MoNbCN (space group R3m, no. 160) / DFT (PBEsol) (remark: without LO-TO splitting) / top optical phonon: 723 cm⁻¹
PbZrO3 (space group Amm2) / PET-OMat-S (machine-learned potential) (remark: without LO-TO splitting) / top optical phonon: 534 cm⁻¹
ZrTiC2 (space group Pmmn) / PET-OMAD-S (machine-learned potential) (remark: doubtful: it relaxed to a cell whose proportions differ from the given one's by over 8%; without LO-TO splitting) / top optical phonon: 799 cm⁻¹
SnGe (space group F-43m) / PET-OMAD-S (machine-learned potential) (remark: without LO-TO splitting) / top optical phonon: 227 cm⁻¹